First-principles data

MACE-MPA-0 (machine-learned potential) gives Ge2MgO4Zn (Cmmm, No. 65) (remark: doubtful: the cell and its end members may not have kept one structure) a formation energy referenced to the Cmmm phases of Mg3ZnO4 and Ge3ZnO4 of 93.52 meV atom⁻¹. DFT (PBE) gives Mg2GeZnO4 (P2/m) (remark: doubtful: the cell and its end members may not have kept one structure) a formation energy referenced to the Cmmm phases of Mg3ZnO4 and Ge3ZnO4 of 59.12 meV atom⁻¹.